compound & case & method & remark & result \\
\hline
the reaction Ti(N(CH3)2)3(Cp)* → Ti(CH3NCH2)(N(CH3)2)2(Cp)* + H* on Si-terminated C54-TiSi2(111) precovered with 13.2 H per nm² & 1.82 nm² cell & optB88-vdW//rev-vdW-DF2 & the same calculation in rev-vdW-DF2 missed its lab check on clean surfaces' barriers; the layer has a lower arrangement that the search missed; the surface itself rearranges; counts from the reactant's rearranged layer; the top may be too high, as its layer is in a higher form than the reactant's; the search may have missed a lower arrangement of the layer; may include a further rebuilding of the surface; no saddle, and the path may rise further & apparent barrier along the proposed path, referenced to the gas-phase reactant 0.19 eV \\
the reaction AlHCl2* → AlCl2* + H* on Co(0001) & - & r2SCAN+rVV10//rev-vdW-DF2 & the same calculation in rev-vdW-DF2 missed its lab check; no saddle, as the path falls straight to the products; the top lies below the separated reactants or products & apparent barrier along the proposed path, referenced to the gas-phase reactant -2.13 eV \\
reaction AlH3(N(CH3)3)* → AlH2(N(CH3)3)* + H* on Al-terminated γ-TiAl(110) precovered with 8.8 Cl per nm² & A = 1.37 nm² & optB88-vdW//rev-vdW-DF2 & the same calculation in rev-vdW-DF2 missed its lab check on clean surfaces' barriers; the layer has a lower arrangement that the search missed; the surface itself rearranges; counts from the reactant's rearranged layer; the search may have missed a lower arrangement of the layer; may include a further rebuilding of the surface; the layer is metastable; no saddle, as the path falls straight to the products & apparent barrier along the proposed path, referenced to the gas-phase reactant -1.70 eV \\
the reaction Zn(C2H5)2* → Zn(C2H5)* + C2H5* on Mo(110) precovered with 10.7 F per nm² & 1.12 nm² cell & RPBE//rev-vdW-DF2 & the layer has a lower arrangement that the search missed; the layer rearranges into a higher form than its reference, and a lower one may exist; any barrier to entering the layer is left out; no saddle, as the path falls straight to the products & apparent barrier along the proposed path, referenced to the gas-phase reactant 0.31 eV \\
dissociation of adsorbed Si$_{3}$H$_{8}$ into adsorbed SiH$_{3}$SiH$_{2}$SiH$_{2}$ and H on the Nb-covered, Si-terminated NbSi$_{2}$(10$\bar{1}$2) surface (16.9 Nb nm⁻²) & A = 1.53 nm² & rev-vdW-DF2 & this method missed its lab check on clean surfaces' barriers; the surface itself rearranges; the layer rearranges into a lower form than its reference; the layer is metastable; no saddle, as the path falls straight to the products; a reactant or product has no intact minimum; further bonds break past the saddle & apparent barrier along the proposed path, referenced to the gas-phase reactant -2.44 eV \\
reaction Ru(C6H6)(chd)* → Ru(C6H6)* + chd* on Ru(10-15) precovered with 5.9 O per nm² & 1.69 nm² cell, chd: 1,3-cyclohexadiene & rev-vdW-DF2 & this method missed its lab check on clean surfaces' barriers; the barrier may be far too high, as the path may not begin at the reactant's lowest pose; the layer rearranges into a higher form than its reference, and a lower one may exist; the search may have missed a lower arrangement of the layer; no saddle was found on the path & apparent barrier along the proposed path, referenced to the gas-phase reactant -2.44 eV; adsorbate-induced change in the proposed pathway's maximum energy with respect to the clean surface (gas reference) 1.29 eV \\
Rh(acac)(CO)$_{2}$(ads) → Rh(CO)$_{2}$(ads) + acac(ads) on Rh(211) at a precoverage of 11.2 B nm⁻² & 1.78 nm² cell, acac: acetylacetonate & optB88-vdW//rev-vdW-DF2 & the same calculation in rev-vdW-DF2 missed its lab check on clean surfaces' barriers; no saddle, and the path may rise further & apparent barrier along the proposed path, referenced to the gas-phase reactant -2.48 eV \\